PBEsol with a finer k-mesh on r²SCAN+rVV10 geometries predicts that a shorted metal-ferroelectric-metal structure of Pca2_1 HfO2(001) with Mo(110) as top and bottom electrodes (8 cation planes thick, bcc Mo strained to fit the film, abrupt single-domain model, polarization counted from cubic fluorite, with 1/2 O added and 1/2 H added for each outermost cation at its top interface, polarized toward the top interface) (remark: not checked against measurements; includes any change in the interface's reconstruction) has an energy change from the stoichiometric interface (relative to O2 and H2 at 0 K, uncorrected) of -4.54 eV per OH added.